DFT-r2SCAN run on monoclinic HfO2 (P21/c), Ba on Hf's site next to interstitial H, net spin 1 μB at charge -2 and 0 μB at charge -3 (remark: one charge is never the lowest (negative U); the host also self-traps holes; from an extrapolated curve; such barriers missed their lab check, and real ones can be far lower) finished: ΔE_b for hole capture, q = -3 (classical, from potential energy curves along the configuration coordinate) = 0.14 eV
r²SCAN+rVV10 run on amorphous SiO2 surface at a coverage of 4.1 OH per nm², C atom (bonded to 2 H, O and C; one of 4 alike) of intact adsorbed Hf(OEt)4, adsorbate coverage of 0.34 per nm² (remark: one small patch, and a learned potential made the glass; the surface is metastable, as it has a lower form; at best metastable, as a reacted form is lower) finished: C-H bond distance = 1.10 Å, C-O bond distance = 1.40 Å, bonded C–C distance = 1.52 Å, height above the topmost non-hydrogen atom of the adsorbate-free surface = 4.2 Å
r²SCAN+rVV10//rev-vdW-DF2 run on Ru(cymene)(chd) adsorbed on Ru(10-15) precovered with 5.9 NH per nm², 1.69 nm² cell, chd: 1,3-cyclohexadiene, cymene: p-cymene (remark: the same calculation in rev-vdW-DF2 missed its lab check on clean surfaces; the layer rearranges into a higher form than its reference, and a lower one may exist; an adsorbate's ring lies on the surface, and has nearly left its metal; an adsorbed state may be short-lived; the search may have missed a lower arrangement of the layer) finished: chemisorption or physisorption energy (negative if bound) = -2.92 eV, weakening of adsorption relative to the clean surface (positive if weaker) = 3.48 eV